Computed values

Crystal	Method	Remark	Result
N-transfer step from adsorbed N₂O to the Ni(111) surface, N₂O* → NO* + N*	harmonic transition-state theory on optB88-vdW//rev-vdW-DF2	the same calculation in rev-vdW-DF2 missed its lab check on barriers	log10 of the forward rate constant in s⁻¹ at 200 °C 9.5; log10 of the forward rate constant in s⁻¹ at 300 °C 10.2; log10 of the forward rate constant in s⁻¹ at 400 °C 10.7; log10 of the reverse rate coefficient in s⁻¹ per surface site at 300 °C, for unit coverages of the reacting species -3.9; log10 γ at 300 °C, γ = reaction probability per gas-surface collision -1.1
the reaction CH3CH2C(C)O* → CH3CHC(C)O* + H* on Ru(10-15)	harmonic transition-state theory on optB88-vdW//rev-vdW-DF2	the same calculation in rev-vdW-DF2 missed its lab check on barriers	log10 of the forward rate constant in s⁻¹ at 200 °C 9.2; log10 of the forward rate constant in s⁻¹ at 300 °C 9.8; log10 of the forward rate constant in s⁻¹ at 400 °C 10.3; log10 of the reverse rate coefficient in s⁻¹ per surface site at 300 °C, for unit coverages of the reacting species 6.2